compound & system & theory & remark & Ga 2p3/2 binding energy (referenced to the vacuum level of the adsorbate-free surface, calibrated to one measured line) [eV] \\
\hline
a-InGaZnO4 with OH coverage of 6.9 nm⁻² & surface Ga atom (bonded to 4 O, and to Cl of the adsorbate; 2.0 Å below the adsorbate-free surface's top heavy atom) beside reacted TaCl5 (split into Cl4Ta (on In and O) and Cl (on Ga)), surface coverage 0.86 nm⁻² & PBEsol ΔSCF on r²SCAN+rVV10 geometries & its lab check passed, but had no case like this; one small patch, and a learned potential made the glass; the surface is metastable, as it has a lower form; its calibration, in a metal, may not carry over; other products may be lower & 1121.74 \\